First-principles data

Q: What does DFT-PBE give for In₂Ga₂SiO₈ in #12?
A: The electron band mass is 0.24 mₑ.

Q: What does DFT-PBE give for SnSi₅C₆ in #156 (+1.2% biaxial strain in the (0001) plane)?
A: The atomic volume is 12 A^3/atom.

Q: What does PBE+D3 give for LiHgB2 in P-6m2 (at 6 GPa)?
A: The atomic volume is 12 A^3/atom.

Q: What does optB86b-vdW give for Ca₄NSbBr₂ in #119 (at 4 GPa)?
A: The electron band mass is 0.36 mₑ.

Task: estimate the MACE-MPA-0 (machine-learned potential) result for the Ni-Cu compound NiCu₄ in #166.
Answer: isotropic shear modulus μ (Hill approximation) 55.01 GPa, Young's modulus (Voigt–Reuss–Hill average) 146.2 GPa, elastic modulus C11 243.6 GPa, elastic modulus C12 105.0 GPa, elastic modulus C13 81.40 GPa and elastic modulus C33 259.7 GPa

Task: estimate the DFT-PBE result for Ba2AgSi3 in Fddd (+2.4% uniaxial strain along [001], other dimensions held).
Answer: ΔE vs. the undeformed cell 3.711 meV atom⁻¹ and σ (uniaxial, tension positive) 1.878 GPa

Q: What does DFT-r2SCAN give for K2NiF4-type Sr₂ZrO₄ (-4.5% biaxial strain in the (001) plane)?
A: The mh* (harmonic average over directions) is 1.421 mₑ, the ΔE vs. the undeformed cell is 62.53 meV atom⁻¹ and the average in-plane normal stress (+ tensile, − compressive) is -15.63 GPa.

Q: What does DFT-PBEsol give for SnSi₄CGe₄ in #160?
A: The density of states N(E) averaged over approximately EF ± 0.2 eV is 0.131 states/eV per atom.